Computed values

| crystal | space group | system | functional | remark | result |
|---|---|---|---|---|---|
| CoNiPt | - | thin film exposing the (001) face, about 13 Å thick ({0001} on the underlying hexagonal axes), with Pd for the outermost Pt | DFT-PBE | - | mean density of states in a window of roughly ±0.2 eV centred on E$_{F}$ 1.284 states/eV per atom; spin polarisation in the vicinity of the Fermi level -72.89 %; largest single-site spin moment (m$_{max}$) 1.899 Bohr magnetons |
| L10 PdAu | P4/mmm | - | DFT-r2SCAN | doubtful | mean density of states in a window of roughly ±0.2 eV centred on E$_{F}$ 0.541 states/eV per atom |
| NTaZr | - | thin film exposing the (100) face, about 8 Å thick, with Nb for the outermost Zr | DFT-PBE | - | mean density of states in a window of roughly ±0.2 eV centred on E$_{F}$ 0.770 states/eV per atom |
| Al$_{4}$PdZn | I422 | (100) face, 9.3 Å film | DFT-PBE | doubtful | mean density of states in a window of roughly ±0.2 eV centred on E$_{F}$ 0.345 states/eV per atom |
| BeNi | - | thin film exposing the (110) face, about 11 Å thick, with Ga for the outermost Be | PBE+SOC | - | mean density of states in a window of roughly ±0.2 eV centred on E$_{F}$ 0.372 states/eV per atom |
| BCoFe | Fmmm | (110) face, 5.3 Å film | DFT-PBE | - | mean density of states in a window of roughly ±0.2 eV centred on E$_{F}$ 0.905 states/eV per atom; spin polarisation in the vicinity of the Fermi level -40.33 %; largest single-site spin moment (m$_{max}$) 2.607 Bohr magnetons |
| MoNbSi$_{4}$ | Cmmm | (100) face, 9.2 Å film | DFT-PBEsol | - | mean density of states in a window of roughly ±0.2 eV centred on E$_{F}$ 0.613 states/eV per atom |
| In | - | thin film exposing the (0001) face, about 8 Å thick, with Al for the outermost In | DFT-PBEsol | - | mean density of states in a window of roughly ±0.2 eV centred on E$_{F}$ 0.474 states/eV per atom |
| FeNiSe$_{2}$ | P$\bar{3}$m1 | (11$\bar{2}$0) face, 5.4 Å film | optB86b-vdW | doubtful | mean density of states in a window of roughly ±0.2 eV centred on E$_{F}$ 1.175 states/eV per atom |
| SrZrTe6 | Amm2 | sheet, 2 layers | vdW-DF-C09 | - | mean density of states in a window of roughly ±0.2 eV centred on E$_{F}$ 0.380 states/eV per atom |
| BiPbRh | Ima2 | (010) face, 10.1 Å film | DFT-PBEsol | - | mean density of states in a window of roughly ±0.2 eV centred on E$_{F}$ 0.669 states/eV per atom |
| Fe2P-type Pt2Ge | P-62m | - | DFT-PBEsol | - | mean density of states in a window of roughly ±0.2 eV centred on E$_{F}$ 0.223 states/eV per atom |
| CuO$_{2}$Sn | P4mm | 2D form, 2 layers | PBE+D3(BJ) | doubtful | mean density of states in a window of roughly ±0.2 eV centred on E$_{F}$ 0.320 states/eV per atom |
| LiAg | - | (110) film, about 11 Å thick, with Y for the outermost Li | DFT-r2SCAN | - | mean density of states in a window of roughly ±0.2 eV centred on E$_{F}$ 0.623 states/eV per atom |
| Sn | P63/mmc | (0001) surface, 15.3 Å film, hydrogen-capped | PBE+D3(BJ) | doubtful | mean density of states in a window of roughly ±0.2 eV centred on E$_{F}$ 0.024 states/eV per atom |
| C40 NbSi2 | P6222 | (0001) surface, 6.6 Å film | DFT (LDA) | - | mean density of states in a window of roughly ±0.2 eV centred on E$_{F}$ 0.911 states/eV per atom |